Calculated properties

r2SCAN meta-GGA gives InAlP2 in the P-4m2 structure with 12.5% Zn occupancy of the In sublattice (1.4×10²¹ cm⁻³) (atomically ordered alloy, neutral dopants on a regular lattice, r2SCAN cell of the dopant-free crystal, SOC off) (remark: not checked against measurements) a cell volume times rms matrix element of the dopant potential between valence states separated by 0.78 Å⁻¹ and lying 0.21 eV from the band edge of 46 eV Å³.
rev-vdW-DF2 gives the band of the rock of CH3 bonded to three Mo (mixed with the torsion of CH3 bonded to three Mo; the lower in wavenumber of 2 such; one mode per cell) at the reacting site after the step AlMe2(OiPr) → AlMe(OiPr)* + Me* on pristine Mo(110) slab (A_cell = 1.1 nm²) (remark: such values missed their lab check in r2SCAN+rVV10; the product may have lower forms) a ν̃_harm of 449 cm^-1.
PBEsol on HSE06 geometries gives Au substituting for Si in 4H-silicon carbide (4H polytype, charge -2, spin 1/2, on the hexagonal site of Si, about Cs symmetry, nucleus: C with 4 Si at 1.87 to 1.90 Å, 4.79 Å from the atom with the most spin, mean of 4 alike) an A_iso(¹³C) of 4.44 MHz, an anisotropic ¹³C HFC A_aniso (A∥ = A_iso + 2A_aniso) of 1.32 MHz and a Voronoi spin population of the atom of 0.012 electrons.
BEEF-vdW on rev-vdW-DF2 geometries gives an ordered monolayer of the phosphonic acid C4H11O3P (R-PO(OH)2 → RPO3H* + H*, R = butyl, H* on a surface anion) on bare MgO(100) (3.79 molecules per nm², 1 per cell) (remark: this kind of calculation missed its lab check; such changes were mostly too negative) a surface-dipole contribution to the work function change on coating (vacuum-level step, no band bending) of 1.11 eV.
r2SCAN meta-GGA gives antipolar orthorhombic (Pbca) HfO2 with Y on 6.25% of the cation sites and compensating vacancies on 1.56% of the O sites, with the dopants filling adjacent cation planes in turn, normal to the polar phase's c axis (stress-free, Hf30Y2O63 cell) (remark: not checked against measurements) an energy relative to the polar orthorhombic Pca2_1 phase of -15.2 meV per formula unit.
ωB97M-V with measured sublimation enthalpies and rev-vdW-DF2's formation energy of the solid gives the reaction Ti(CH3)2Cp2(g) + SiH4(g) → TiSi(s) + 16/7 CpH(g) + 2 H2(g) + 4/7 CH4(g) (remark: this method missed its lab check) a ΔH_r at 298 K of -0.01 eV.
rev-vdW-DF2//r2SCAN+rVV10 gives GaN (10-10) slab with every top Ga bonded to one OH and every top N to one H, plus 8.1 adsorbed HCl per nm² (A = 0.99 nm² per surface cell) (remark: a rebuilt layer, which a real surface needn't reach) a change in the vacuum level from the unmodified surface, with potentials aligned deep in the slab of 1.70 eV.
HSE06 ΔSCF on r2SCAN geometries gives a Ga atom (with a share of the trapped electrons; neighbours O at 1.86, 1.92 and 1.96 Å; nearest metal Ga at 2.48 Å; 1.73 Å from the defect) at an O vacancy (charge 0; the missing O was bonded to 3 Ga; nearest metals Ga at 1.4 Å, Ga at 1.7 Å, Ga at 2.4 Å, Zn at 3.4 Å and Zn at 3.7 Å) in gallium zinc oxide (amorphous, 1 Ga per 2 Zn) (remark: not checked against measurements; a learned potential made the glass; includes a lasting rearrangement of the glass) a Ga 2p XPS binding energy shift vs. the mean over Ga atoms in the defect-free film of -0.04 eV.
HISS predicts that a Si dangling bond (backed by two Si and one Ge, a centre of the Pb family) near the interface of SiO2 on Si0.5Ge0.5(001) strained to Si (0.9 Å into the Si0.5Ge0.5 from interface 1, total charge 0, reaction: Si• + HF → Si-F + H) (remark: one path at one site in one model; the released atom ends up bonded, not free; an end point may not be fully relaxed; more than one step, with one saddle converged; the path dips below its end; not checked against measurements) has a reverse reaction barrier of 1.51 eV.
B2GP-PLYP-D3(BJ)//ωB97X-D3(BJ) predicts that gaseous TeH(NHtBu) (name: (tert-butylamido)hydridotellurium) (remark: not checked against measurements) has a vertical IP of 8.22 eV, an adiabatic EA (anion relaxes to weakly associated fragments) of 0.42 eV and a vertical detachment energy (VDE) of the anion as a loosely bound fragment complex of 2.33 eV.
HSE06 at r2SCAN's lattice predicts that the C–C complex (C_Al–C_Al) in sapphire (alumina) (charge +4, Ci symmetry, local vibrational mode: the 2nd highest of 6, shared by the defect's C and C) (remark: its lab check passed, but had no case like this) has a ν_harm of 1548 cm^-1.
HSE06 hybrid DFT predicts that the C–Sc complex (C_O–Sc_Hf) in monoclinic hafnium oxide (P21/c) (global-minimum configuration found for each charge state) (remark: the spin is unsure; the supercell may bias an open shell's anisotropy; not checked against measurements) has a strain derivative of the defect formation energy, dE_f/dε, for biaxial tension in the (001) plane, q = +1, E_F at the VBM of 23 meV/% and a strain sensitivity of the charged-state formation energy at the VBM, q = +1, uniaxial tensile stress along [100], signed per unit tensile strain of -20 meV/%.